Q: What does r²SCAN+rVV10 give for CsRbSr$_2$As$_2$ in P4mm?
A: The energy separation between the two highest valence bands is 0.11 eV.

Task: estimate the r2SCAN result for LuAg$_4$ in I4/m.
Answer: Lu 5d projected DOS at the Fermi level (states/eV per Lu atom) 0.77, Lu 4f projected DOS at the Fermi level (states/eV per Lu atom) 0.001 and Ag 4d projected DOS at the Fermi level (states/eV per Ag atom) 0.032

Task: estimate the r2SCAN result for RaLuAgS$_3$ in C2/m.
Answer: energy separation between the two highest valence bands 0.47 eV

Task: estimate the r2SCAN result for La$_3$ScMg$_2$ in Cmmm.
Answer: ρλ product along the least favorable axis 24.6 ×10⁻¹⁶ Ω m² and current spin polarization 1 %